Q: What does PET-MAD-S 1.6 (machine-learned potential) give for a Zr_Hf center in HfTi₂N₃ [I4/mmm, No. 139] (1 of 5 replaced)?
A: The substitution energy is 0.16 eV.

Task: estimate the PBE result for ordered InP₀.₅Sb₀.₅ [R3m, No. 160].
Answer: calculated band gap 0.00 eV